Computed values

LDA (VWN) predicts that Ca3Cu2Mg [P4/mmm] ((100) biaxial strain, ε = -0.5%) has a computed VBM–CBM gap of 0.0 eV.
hybrid DFT (HSE06) predicts that MgSSeZn [R3m] has a computed VBM–CBM gap of 3.0 eV.